Formula & Symmetry & Case & Method & Result \\
\hline
tetragonal V-Pd-Au compound V2PdAu & P4/mmm, tetragonal & at the lattice parameters of V2PdCu & HSEsol & calculated band gap 0.0 eV \\
tetragonal Ag2MnGeSe4 & I-42m, tetragonal & - & r2SCAN meta-GGA & formation energy -0.4 eV per atom \\
tetragonal silver zinc tin sulfide Ag2ZnSnS4 & P-42m, tetragonal & P-42m-ordered, unlike-pair fraction 33% & r2SCAN meta-GGA & density of states within about 0.4 eV of the Fermi level 0.476 states/eV per atom; energy relative to the P-42c order 204.9 meV/atom \\
tetragonal potassium manganese chloride K3MnCl5 & I4/mcm, tetragonal & - & r2SCAN meta-GGA & elastic constant C44 12.13 GPa; largest spin moment on one atom 4.374 μB; Poisson's ratio (Hill average) 0.266; longitudinal speed of sound in a polycrystal 3.519 km/s; transverse speed of sound in a polycrystal 1.987 km/s; elastic Debye temperature 216.2 K \\